DFT results

* Bi3Mn4O12(NO3) (space group P312): r2SCAN+U+rVV10 spontaneous polarisation 0.0 μC/cm²
* KH2PO4 (space group Fdd2): r2SCAN spontaneous polarisation 6.2 μC/cm², switching barrier upper bound 9.8 meV/atom, polar well depth upper bound 9.8 meV/atom, ideal switching field upper bound 30.8 MV/cm, non-polar reference's energy above the crystal 9.8 meV/atom; vs measured: spontaneous polarisation = 5 μC/cm² (maximum spontaneous polarisation)
* Pb2ZrTiO6 (space group P4mm): r2SCAN spontaneous polarisation 91.8 μC/cm², switching barrier upper bound 49.5 meV/atom, polar well depth upper bound 49.5 meV/atom, ideal switching field upper bound 9.7 MV/cm, non-polar reference's energy above the crystal 49.5 meV/atom; vs measured: PbZr0.5Ti0.5O3 (alloy): spontaneous polarisation = 35.7 μC/cm² (film, on platinum, annealed at 700 C)
* Ca2AgWO6 (space group P1): r2SCAN spontaneous polarisation 56.7 μC/cm², switching barrier upper bound 24.9 meV/atom, polar well depth upper bound -11.7 meV/atom, ideal switching field upper bound 13.0 MV/cm, non-polar reference's energy above the crystal -11.7 meV/atom
* Mg2InNbO6 (space group R3): r2SCAN spontaneous polarisation 87.3 μC/cm², switching barrier upper bound 87.2 meV/atom, polar well depth upper bound 53.9 meV/atom, ideal switching field upper bound 54.4 MV/cm, non-polar reference's energy above the crystal 53.9 meV/atom
* Ba2YGaS5 (space group Cmc2_1): r2SCAN+rVV10 spontaneous polarisation 30.1 μC/cm², switching barrier upper bound 194 meV/atom, polar well depth upper bound 185 meV/atom, ideal switching field upper bound 101 MV/cm, non-polar reference's energy above the crystal 185 meV/atom
* BaNbVO6 (space group P3): r2SCAN spontaneous polarisation 2.9 μC/cm², switching barrier upper bound 29.5 meV/atom, polar well depth upper bound 29.5 meV/atom, ideal switching field upper bound 184 MV/cm, non-polar reference's energy above the crystal 29.5 meV/atom
* AgBi2VO6 (space group R3): r2SCAN spontaneous polarisation 117 μC/cm², switching barrier upper bound 69.2 meV/atom, polar well depth upper bound 45.0 meV/atom, ideal switching field upper bound 27.0 MV/cm, non-polar reference's energy above the crystal 45.0 meV/atom
* wurtzite-derived ZnTiN2: r2SCAN spontaneous polarisation 123 μC/cm², switching barrier upper bound 55.3 meV/atom, polar well depth upper bound 55.3 meV/atom, ideal switching field upper bound 20.4 MV/cm, non-polar reference's energy above the crystal 55.3 meV/atom
* Sr3GeS4 (space group Pmn2_1): r2SCAN+rVV10 spontaneous polarisation 17.1 μC/cm², switching barrier upper bound 26.2 meV/atom, polar well depth upper bound 26.2 meV/atom, ideal switching field upper bound 15.7 MV/cm, non-polar reference's energy above the crystal 26.2 meV/atom
* MgCdTe2 (space group Pmc21): r2SCAN+rVV10 spontaneous polarisation 43.9 μC/cm², switching barrier upper bound 119 meV/atom, polar well depth upper bound 119 meV/atom, ideal switching field upper bound 29.3 MV/cm, non-polar reference's energy above the crystal 119 meV/atom
* monoclinic perovskite BiScO3: r2SCAN spontaneous polarisation 0.0 μC/cm²